monoclinic K2PbCeS4 [P2/m] by r2SCAN+rVV10 → hole effective mass m_h* at 8° from [100] 0.47 m_e, hole effective mass along b 1.4 m_e, hole effective mass at 8 degrees from the direction perpendicular to the ab plane 3.6 m_e
tetragonal SrPdPtGa2 [P4/nmm] by DFT-r2SCAN → optical dielectric constant (real part, 633 nm) -11, absorptive part ε_2 of the complex permittivity for 633 nm light 14
Zr3Pd12In [P4/mmm] by DFT-r2SCAN → free-carrier plasma frequency 2.61 eV, Fermi-surface rms average of v_F 5.14 ×10⁵ m/s, ρ_0λ product 40.9 ×10⁻¹⁶ Ω m², minimum unscreened plasma frequency 2.13 eV, largest principal plasma frequency 2.82 eV, product of bulk resistivity and mean free path (ρ_0λ) along the optimal axis 34.3 ×10⁻¹⁶ Ω m²
monoclinic Rb2VTeSe2 [C2/m] by r2SCAN+rVV10 → heat of formation -1.12 eV/atom
cubic Ti3TaN4 [Pm-3m] by DFT-r2SCAN (remark: metallic, and in good metals electrons carry most of the heat) → κ_el at 300 K from the Wiedemann–Franz relation 31 W m⁻¹ K⁻¹, Pugh ratio (K/G) 1.61, longitudinal speed of sound 8.43 km/s, transverse sound velocity 4.91 km/s, average acoustic velocity 5.45 km/s, characteristic Debye temperature Θ 758 K, glass limit of κ_lat 2.2 W m⁻¹ K⁻¹
U3ZrC4 [P2/c] by DFT-r2SCAN → density of states at the Fermi level with spin-orbit coupling 1.00 per eV per atom
tetragonal Zr3ZnAl2 [P4/mmm] by DFT-r2SCAN → absolute value of eQV_zz/h at the aluminum nucleus 9.36 MHz, max. NQR freq. (Al) 2.81 MHz
monoclinic K2TlCdBr6 [P2_1/c] by r2SCAN+rVV10 → density of states at the Fermi level with spin-orbit coupling 0.38 per eV per atom
monoclinic Y4AsTeSe2 [P2/m] by r2SCAN+rVV10 → elastic constant C44 64.5 GPa, elastic constant C55 64.2 GPa, elastic constant C66 46.7 GPa, elastic constant C15 -25.4 GPa, elastic constant C25 26.0 GPa, elastic constant C35 1.3 GPa
CaICl [C2/m] by r2SCAN+rVV10 → heat of formation -2.31 eV/atom
monoclinic Rb3PrNd2S6 [C2/m] by r2SCAN+rVV10 (remark: 4f levels left out) → computed minimum direct band gap 2.80 eV
tetragonal Ti2NiPdAu2Al2 [P-4m2] by DFT-r2SCAN → average interband dielectric loss factor ε″ over the 800–2500 nm band 27
orthorhombic ordered BaIn0.5Ga0.5 [Amm2] by DFT-r2SCAN → free-carrier plasma frequency 1.63 eV, Fermi-surface rms average of v_F 2.17 ×10⁵ m/s, ρ_0λ product 43.2 ×10⁻¹⁶ Ω m², minimum unscreened plasma frequency 1.27 eV, largest principal plasma frequency 1.98 eV, product of bulk resistivity and mean free path (ρ_0λ) along the optimal axis 30.7 ×10⁻¹⁶ Ω m²
monoclinic K3Pb2NpTe6 [C2/m] by r2SCAN+rVV10 → bulk modulus 28 GPa
BaYAgTe2S [Cmcm] by r2SCAN+rVV10 → a-axis hole effective mass 0.31 m_e, hole effective mass along b 0.60 m_e, hole effective mass along [001] 1.7 m_e
monoclinic Sr2ScUS6 [P2_1/c] by r2SCAN shifted to the HSE06 gap → computed absorption threshold measured from the band-gap energy 0.53 eV, optical absorption edge at 10 μm⁻¹ (direct transitions only) 3.17 eV, 589 nm absorption coefficient due to k-conserving transitions 0.00 per μm, ideal PCE at 0.5 μm absorber thickness (direct transitions only) 4.5 %
L12 ScGa3 by DFT-r2SCAN → CIELAB lightness L* 87, CIELAB a* -3, CIELAB b* (+ yellow, − blue) -1, chroma C* 3
orthorhombic BaCaAg3 [Cmcm] by DFT-r2SCAN → shear modulus of elasticity 15.7 GPa, elastic modulus 41.4 GPa, Poisson's ratio (μ) 0.31, theoretical density 5.83 g cm⁻³, bulk modulus under hydrostatic loading 35.5 GPa, A_U 0.38
monoclinic Sc2Ti3TaN6 [C2/m] by DFT-r2SCAN → elastic constant C44 209 GPa, elastic constant C55 210 GPa, elastic constant C66 187 GPa, elastic constant C15 -24.6 GPa, elastic constant C25 26.2 GPa, elastic constant C35 0.5 GPa
monoclinic C20H22O4 [C2] by r2SCAN+rVV10 → n(C 2p) per atom summed over filled states 2.8, normalized first moment of the occupied C 2p projected density of states about the VBM -4.48 eV, n(H 1s) per atom summed over filled states 0.8, normalized first moment of the occupied H 1s projected density of states about the VBM -5.11 eV, n(O 2p) per atom summed over filled states 4.5, normalized first moment of the occupied O 2p projected density of states about the VBM -3.21 eV
trigonal Ba2CaTe3 [P-3m1] by r2SCAN+rVV10 → basal-plane hole effective mass 0.73 m_e, hole effective mass along [001] 0.51 m_e
rhombohedral CaPaCl6 [R-3] by r2SCAN+rVV10 → atomic volume 28.7 Å³ per atom
Ba3Fe2Sn7 [Cmmm] by DFT-r2SCAN → d_NN(Fe–Sn) 2.65 Å, d_NN(Ba–Sn) 3.47 Å
hexagonal Sc2(SO3)3 [P6_3/m] by DFT-r2SCAN → atomic volume 15.3 Å³ per atom